Calculations on In_Si at the a-Ti₀.₅₀Si₀.₅₀/Si contact (plane 2, site 1, 4 Si neighbours, sample 19) with a tunnelling model on r2SCAN (VASP, relaxed, spin orbit: False) yield a decimal logarithm of the specific contact resistivity in ohm cm² of -8.90.